Simulation summary

DFT-r2SCAN predicts that hexagonal Hf3RbN4 (P-6m2) has a ρ of 10.27 g/cc, a ΔE vs. competing phases of 60 meV/atom, a cohesive energy of the solid of 6.46 eV/atom and a density of states at the Fermi energy of 0.13 per eV per atom.
G0W0 with spin-orbit coupling predicts that tetragonal Be2SbI (I-42d) has a computed bandgap energy of 2.65 eV.
DFT-r2SCAN predicts that tetragonal PtIrTi2Ge2 (P-4m2) has a computed bandgap energy of 0.00 eV.
DFT-r2SCAN gives orthorhombic Be2B2O5 (Pbcn) a formation energy from the elements of -2.68 eV/atom.